Simulation summary

[HSE06] monoclinic HfO2 (P21/c), Zr on Hf's site next to Zr on Hf's site, charge -1, spin 1/2, about C1 symmetry, nucleus: Zr with 7 O at 2.10 to 2.27 Å, part of the defect, 3.29 Å from the atom with the most spin (remark: hardly checked against measurements for such a metal; much of the isotropic part may be the PAW potential's error; the isotropic part is numerically unsure by about 3 MHz; the orbital term is left out, and may be large; the isotropic part lacks core polarization): ⁹¹Zr hyperfine interaction tensor eigenvalue closest to zero = 23.1 MHz, ⁹¹Zr principal hyperfine coupling constant of intermediate magnitude = 49.2 MHz, ⁹¹Zr hyperfine interaction tensor eigenvalue of greatest magnitude = 54.5 MHz
[HSE06] ordered Hf0.5Zr0.5O2 (Pc), vacancy on the oxygen sublattice neighboring a tungsten atom occupying a hafnium lattice site (V_O–W_Hf), polar orthorhombic phase, Hf and Zr in alternate (001) planes, charge 0, spin 1, on the O site with 2 Hf and 2 Zr at a mean 2.19 Å, about C1 symmetry, nucleus: Zr with 6 O at 2.07 to 2.21 Å, 3.33 Å from the atom with the most spin (remark: hardly checked against measurements for such a metal; the isotropic part is numerically unsure by about 3 MHz; the isotropic part lacks core polarization): ⁹¹Zr hyperfine interaction tensor eigenvalue closest to zero = 12.9 MHz, ⁹¹Zr principal hyperfine coupling constant of intermediate magnitude = 13.8 MHz, ⁹¹Zr hyperfine interaction tensor eigenvalue of greatest magnitude = 17.1 MHz
[HSE06] monoclinic zirconium oxide, scandium atom occupying a zirconium lattice site neighboring a nitrogen atom occupying an oxygen lattice site (Sc_Zr–N_O), charge +1, spin 1/2, on the O site with 3 Zr at a mean 2.09 Å, about C1 symmetry, nucleus: Zr with 6 O at 2.06 to 2.27 Å and 1 N at 2.25 Å, 2.25 Å from the atom with the most spin (remark: the isotropic part is numerically unsure by about 3 MHz; the isotropic part lacks core polarization): ⁹¹Zr hyperfine interaction tensor eigenvalue closest to zero = 10.1 MHz, ⁹¹Zr principal hyperfine coupling constant of intermediate magnitude = 11.0 MHz, ⁹¹Zr hyperfine interaction tensor eigenvalue of greatest magnitude = 13.0 MHz
[HSE06] zircon (ZrSiO4), hydrogen interstitial defect neighboring a fluorine atom occupying an oxygen lattice site (H_i–F_O), charge +1, spin 1/2, about C1 symmetry, nucleus: Zr with 7 O at 2.12 to 2.49 Å and 1 F at 2.35 Å, with the most spin (remark: hardly checked against measurements for such a metal; this charge is never the stable one; much of the isotropic part may be the PAW potential's error; the isotropic part is numerically unsure by about 3 MHz; the orbital term is left out, and may be large; the isotropic part lacks core polarization): ⁹¹Zr hyperfine interaction tensor eigenvalue closest to zero = 130 MHz, ⁹¹Zr principal hyperfine coupling constant of intermediate magnitude = 146 MHz, ⁹¹Zr hyperfine interaction tensor eigenvalue of greatest magnitude = 220 MHz